Calculated properties

Formula, Space group, Case, Theory, Einstein frequency along the stiffest axis (all other atoms fixed) [1/cm], Einstein wavenumber along the intermediate principal axis (all other atoms fixed) [1/cm], Lowest vibrational wavenumber from the single-atom partial Hessian (all other atoms frozen) [1/cm]
Si-I, -, "silicon self-interstitial, charge -1, C2v symmetry, atom: the defect's Si, with 5 Si as neighbours", r²SCAN, 380, 245, 217
quartz (SiO2), "P3221, no. 154", "arsenic–carbon defect pair (As_Si–C_O), charge 0, C1 symmetry, atom: the defect's C, with 1 O, 1 Si and 1 As as neighbours", r²SCAN, 1046, 866, 404